Computed values

pristine palladium (111) substrate, surface Pd atom (bonded to 9 Pd, and to Si of the adsorbate; level with the adsorbate-free surface's top heavy atom; one of 5 alike) beside reacted Si2Cl6 (split into Cl3Si (on Pd), 2 × Cl (on Pd) and ClSi (on Pd)), adsorbate coverage of 0.95 per nm²
functional: PBEsol ΔSCF on r2SCAN+rVV10 geometries
remark: its lab check passed, but had no case like this; other products may be lower
Pd 3d5/2 BE (vs. EF, one-point calibration to experiment): 335.34 eV
Pd 3d5/2 core-level shift with respect to the substrate line: 0.25 eV